Simulation summary

zinc-blende boron nitride, N vacancy, charge +2, spin 1/2, about Td symmetry, nucleus: B with 3 N at 1.49 Å, with the most spin, mean of 4 alike by r2SCAN on HSE06 geometries (remark: in a test radical the isotropic part was over 25% off the all-electron value) → isotropic ¹¹B hyperfine coupling constant 20.7 MHz, ¹¹B anisotropic hyperfine constant b (A∥ = a + 2b) 9.87 MHz